{"compound": "MnP-type PdSi", "space_group": "Pnma", "method": "r²SCAN", "theoretical energy band gap [eV]": 0.00, "expt.": "band gap 0 eV (B31, a metal, no gap)"}
{"compound": "ZrTiGe2", "space_group": "Pmma", "method": "GGA-PBEsol", "lattice parameter a [Å]": 7.611, "lattice parameter b [Å]": 3.812, "lattice parameter c [Å]": 4.720, "D_calc [g/cm3]": 6.896, "mean NN distance [Å]": 2.695, "average nearest-neighbor distance around Zr (CN = 12) [Å]": 2.920}